{"formula": "Al7P4Sb3", "sg": "R3", "xc": "HSE06", "formation energy [eV per atom]": -0.49}
{"formula": "ordered Cs2PbCl2I0.5Br1.5", "sg": "Amm2", "xc": "rSCAN", "remark": "doubtful: it includes the strain energy of another functional's geometry", "formation energy [eV per atom]": -1.78}
{"formula": "Hf2ZrTi3Sn3", "sg": "Amm2", "xc": "r2SCAN", "formation energy [eV per atom]": -0.43}
{"formula": "TiPt2Al", "sg": "P4/mmm", "xc": "LAK", "remark": "doubtful: it includes the strain energy of another functional's geometry", "formation energy [eV per atom]": -0.99}
{"formula": "Ba6Ni5O15", "sg": "R32", "xc": "r2SCAN", "formation energy [eV per atom]": -2.05}
{"formula": "Ga6AsSb5", "sg": "C222", "xc": "r2SCAN-L", "remark": "doubtful: it includes the strain energy of another functional's geometry", "formation energy [eV per atom]": -0.24}
{"formula": "ZrSn2S4Se2", "sg": "Cm", "xc": "r2SCAN+D3(BJ)", "formation energy [eV per atom]": -0.91}
{"formula": "AuCuS", "sg": "Cmcm", "xc": "SOGGA11", "formation energy [eV per atom]": -0.01}
{"formula": "BaScGeF", "sg": "P4/nmm", "xc": "PBEsol", "formation energy [eV per atom]": -1.87}
{"formula": "Fe2Pt5Zn", "sg": "I4/mmm", "xc": "HSE06", "remark": "doubtful: it includes the strain energy of another functional's geometry", "formation energy [eV per atom]": -0.48}
{"formula": "LiHf2N3", "sg": "P-3m1", "xc": "RPA@r2SCAN", "remark": "doubtful: it includes the strain energy of another functional's geometry", "formation energy [eV per atom]": -1.62}
{"formula": "TaNbPd3", "sg": "P4mm", "xc": "vdW-DF-C09", "remark": "doubtful: it includes the strain energy of another functional's geometry", "formation energy [eV per atom]": -0.37}
{"formula": "C4Te6", "sg": "P2_1/c", "xc": "LDA", "remark": "doubtful: it includes the strain energy of another functional's geometry", "formation energy [eV per atom]": 0.93}
{"formula": "SnPt3S8", "sg": "P-3m1", "xc": "rev-vdW-DF2", "formation energy [eV per atom]": -0.49}
{"formula": "CrMnRh4Al2", "sg": "P4/mmm", "xc": "HSE06", "formation energy [eV per atom]": -0.90}
{"formula": "Cu2HgPbSe2Te2", "sg": "C2", "xc": "HSE06", "remark": "doubtful: it includes the strain energy of another functional's geometry", "formation energy [eV per atom]": -0.24}
{"formula": "CsRbNiCl5", "sg": "Imm2", "xc": "HSE06", "formation energy [eV per atom]": -1.45}
{"formula": "Ca2AuN", "sg": "Cmcm", "xc": "PET-MAD-S 1.6 (machine-learned potential)", "formation energy [eV per atom]": -0.92}
{"formula": "MgTiF6", "sg": "R-3", "xc": "PBEsol", "formation energy [eV per atom]": -3.50}
{"formula": "NbWPtCu", "sg": "Pmm2", "xc": "MS2", "remark": "doubtful: it includes the strain energy of another functional's geometry", "formation energy [eV per atom]": -0.12}
{"formula": "BiFe2AlO6", "sg": "P4/mmm", "xc": "optPBE-vdW", "formation energy [eV per atom]": -1.21}
{"formula": "C2H4N2S2", "sg": "P2_1/c", "xc": "HSE06+D3(BJ)", "remark": "doubtful: it includes the strain energy of another functional's geometry", "formation energy [eV per atom]": 0.00}
{"formula": "CaCdZn2O4", "sg": "P3m1", "xc": "LDA", "formation energy [eV per atom]": -1.79}
{"formula": "RuPd2NiSi4", "sg": "Pm", "xc": "SevenNet-l3i5 (machine-learned potential)", "formation energy [eV per atom]": -0.54}
{"formula": "SrIn2As2", "sg": "R-3m", "xc": "LDA", "formation energy [eV per atom]": -0.69}
{"formula": "BaNiBi2", "sg": "Cmcm", "xc": "PBEsol", "formation energy [eV per atom]": -0.52}
{"formula": "NaLi2WO4", "sg": "I-42m", "xc": "RPA@r2SCAN", "formation energy [eV per atom]": -2.05}
{"formula": "Hf3ScBi2", "sg": "P-4m2", "xc": "rSCAN", "remark": "doubtful: it includes the strain energy of another functional's geometry", "formation energy [eV per atom]": -0.13}
{"formula": "KPrCdSe3", "sg": "Cmcm", "xc": "PBEsol", "formation energy [eV per atom]": -1.29}
{"formula": "La2Si2O7", "sg": "C2/m", "xc": "LDA", "remark": "doubtful: it includes the strain energy of another functional's geometry", "formation energy [eV per atom]": -3.51}
{"formula": "In4AlN2Sb3", "sg": "Imm2", "xc": "PBEsol", "remark": "doubtful", "formation energy [eV per atom]": 0.09}
{"formula": "PtZrVTe6", "sg": "Cm", "xc": "HSE06", "remark": "doubtful: it includes the strain energy of another functional's geometry", "formation energy [eV per atom]": -0.67}